AlGa3AsSb3 (Pmm2) by PET-OMAD-S (machine-learned potential) (remark: without LO-TO splitting) -> ω_max(Γ) 328 1/cm
LiTiIrSn (F-43m), on the lattice of LiHfIrSn by r2SCAN (remark: without LO-TO splitting) -> ω_max(Γ) 365 1/cm
Cu2Si (Immm) by PET-OMat-S (machine-learned potential) (remark: without LO-TO splitting) -> ω_max(Γ) 272 1/cm
Ga7AlS8 (P3m1), +1% uniaxial strain along [11-20], other dimensions held by r2SCAN+D3(BJ) (remark: without LO-TO splitting) -> ω_max(Γ) 462 1/cm
ordered Ge0.2Si0.8 (C2/m) by r2SCAN (remark: without LO-TO splitting) -> ω_max(Γ) 506 1/cm
WYO4 (Cmmm), -1% biaxial strain in the (001) plane by HSE06 (remark: without LO-TO splitting) -> ω_max(Γ) 843 1/cm
InGaS2 (P21/m), +2.4% biaxial strain in the (010) plane by PBEsol (remark: without LO-TO splitting) -> ω_max(Γ) 406 1/cm
YSc5WO12 (P1), +2% biaxial strain in the (001) plane, other dimensions held by PBEsol (remark: without LO-TO splitting) -> ω_max(Γ) 790 1/cm
Bi4Te3S3 (Pmn21), +1.5% shear strain between [010] and [100] by r2SCAN+D3(BJ) (remark: without LO-TO splitting) -> ω_max(Γ) 279 1/cm
4H-gold (P63/mmc) by PET-MAD-S 1.6 (machine-learned potential) (remark: without LO-TO splitting) -> ω_max(Γ) 131 1/cm
GaPd3Ba2 (Pmm2) by HSE06 (remark: without LO-TO splitting) -> ω_max(Γ) 200 1/cm
BiZn4CsAs2 (P4/mmm), at 1.5 GPa by PET-OMAD-S (machine-learned potential) (remark: without LO-TO splitting) -> ω_max(Γ) 228 1/cm
AlCuNi2 (Fm-3m) by EAM (force field) (remark: without LO-TO splitting) -> ω_max(Γ) 292 1/cm
ordered Mg0.4Hg0.2Zn0.4S (R3m), on the lattice of Mg2HgZn2Se5 by PBEsol (remark: without LO-TO splitting) -> ω_max(Γ) 322 1/cm
Al4CuCoTa4 (Amm2) by PBEsol (remark: without LO-TO splitting) -> ω_max(Γ) 356 1/cm
AlCu (Pm-3m), +2.4% biaxial strain in the (001) plane by HSE06 (remark: without LO-TO splitting) -> ω_max(Γ) 242 1/cm